Simulation summary

Calculations on AgBa2Si (R3m) with r2SCAN+SOC yield a density of electronic states g(E) within roughly 0.2 eV on either side of the Fermi level of 0.555 states/eV per atom and a mean Fermi speed of 3.135 10⁵ m/s.